Simulation summary

crystal; case; theory; shortest Nb-Cl distance (center to ligand) [Å]; longest Nb-Cl distance (center to ligand) [Å]; Nb-O distance [Å]; smallest Cl-Nb-Cl angle [degrees]; largest Cl-Nb-Cl angle [degrees]; smallest Cl-Nb-O angle [degrees]
gaseous NbCl5(thf); name: pentachloro(tetrahydrofuran)niobium; ωB97X-D3(BJ); 2.246; 2.321; 2.242; 89; 168; 83